DFT results

Crystal  Symmetry  System  Theory  Remark  Density of states within about 0.2 eV of the Fermi level [states/eV per atom]
RuCuAl$_4$  -  thin (100)-oriented layer, t ≈ 12 Å, outermost Al atoms replaced with Ga  HSE06 hybrid DFT  -  0.323
Ta4NbC5  -  (001) film, about 9 Å thick, with V for the outermost Ta  DFT (PBEsol)  -  0.547
CoAu2Zn5  I4/mmm  (100) surface, 3.9 Å film  HSEsol  -  0.297
RhPd$_2$In$_6$(11$\bar{2}$0) slab  P$\bar{3}$m1  d$_{slab}$ = 8.9 Å  MGGAC  doubtful  0.468
WRh(110) slab  P4/mmm  d$_{slab}$ = 9.7 Å  r2SCAN meta-GGA  -  0.806
Ag$_4$CuS$_2$(0001) slab  R$\bar{3}$m  d$_{slab}$ = 14.2 Å  BEEF-vdW  doubtful: the average over energy may be far from the value at the Fermi level itself, and can even change the other way  0.456